HgCd4S4Te (space group No. 44) | PBEsol (remark: doubtful: the gap is so narrow that the bands may be inverted) | directionally averaged hole effective mass (harmonic mean): 0.121 m_e
YLu3O6 (space group No. 148), constrained to the Lu3ScO6 lattice | PBEsol (remark: doubtful) | directionally averaged hole effective mass (harmonic mean): 1.712 m_e
PbSr2S3 (space group No. 71) | TASK | directionally averaged hole effective mass (harmonic mean): 0.507 m_e
La2GeBr2 (space group R-3m) | LDA (remark: doubtful) | directionally averaged hole effective mass (harmonic mean): 0.839 m_e
BaSr2MgSb2O (space group I4mm) | PBEsol (remark: doubtful) | directionally averaged hole effective mass (harmonic mean): 0.335 m_e
cubic CaSiO3 perovskite, [001] axis strained uniaxially by -3% | r2SCAN | directionally averaged hole effective mass (harmonic mean): 0.892 m_e | strain energy: 8.351 meV/atom | applied uniaxial stress (σ > 0 for tension): -9.858 GPa
Ga2O2ClBr (space group No. 25) | rev-vdW-DF2 (remark: doubtful) | directionally averaged hole effective mass (harmonic mean): 1.313 m_e
FeNaF6 (space group No. 148) | PBEsol (remark: doubtful) | directionally averaged hole effective mass (harmonic mean): 4.421 m_e
ordered Bi2S1.5Te1.5 (space group No. 8) | r2SCAN+D3(BJ) | directionally averaged hole effective mass (harmonic mean): 1.618 m_e
ScYO4 (space group No. 8), (001) in-plane biaxial strain of +1% | r2SCAN | directionally averaged hole effective mass (harmonic mean): 1.853 m_e | strain energy: 1.728 meV/atom | average in-plane normal stress (+ tensile, − compressive): 2.580 GPa
Al5Sb3Se3 (space group No. 25), [010] axis strained uniaxially by +1.6% | PBEsol | directionally averaged hole effective mass (harmonic mean): 0.260 m_e | strain energy: 1.440 meV/atom | applied uniaxial stress (σ > 0 for tension): 1.046 GPa
In2GaAlN4 (space group Imm2), +2% biaxial strain in the (001) plane, other dimensions held | PBEsol (remark: doubtful: the gap is so narrow that the bands may be inverted) | directionally averaged hole effective mass (harmonic mean): 0.739 m_e
AlGa7Te2Se6 (space group No. 156), [1-100] axis strained uniaxially by -2% | GLLB-SC | directionally averaged hole effective mass (harmonic mean): 0.289 m_e
Al6N5As (space group R3), +1% biaxial strain in the (0001) plane, other dimensions held | r2SCAN | directionally averaged hole effective mass (harmonic mean): 0.829 m_e | strain energy: 3.018 meV/atom | average in-plane normal stress (+ tensile, − compressive): 4.179 GPa
Sn2SrRb2S4 (space group No. 12), (001) in-plane biaxial strain of -1% | r2SCAN (remark: doubtful) | directionally averaged hole effective mass (harmonic mean): 0.672 m_e
AlAuGeSe4 (space group No. 82), constrained to the AuAlSiSe4 lattice | PBEsol | directionally averaged hole effective mass (harmonic mean): 0.215 m_e | polycrystalline shear modulus in the Voigt-Reuss-Hill approximation: 21.45 GPa | polycrystalline Young's modulus (Hill): 55.81 GPa | second-order elastic constant C11: 63.64 GPa | second-order elastic constant C12: 35.43 GPa